Ti3Ta2V4WO20 (Cmm2) was studied in r2SCAN+U (remark: the magnetic order is undecided), where its largest atomic moment equals 1.52 μB, its magnetisation equals 0.14 T and its lead of parallel spins over the best other order equals -9 meV per magnetic atom.